Simulation summary

## Si(100)-(2×1):Cl surface (one Cl per dimer atom) after substitution of F for Cl at 5.1 sites/nm², recoil ejection of SiF from the surface, kick along the outward normal to the group SiF as a whole, which has 3 Si-Si bonds to the surface and whose Si lies 1.93 Å below the highest atom, 1.18 nm² cell at 0 K
DFT (r2SCAN) results
remark: Bader's method divides the host's own bonds unreliably
pre-kick Bader charge of the kicked Si: 0.82 e
mean partial charge from Bader analysis on the silicon attached to it before momentum transfer: 0.31 e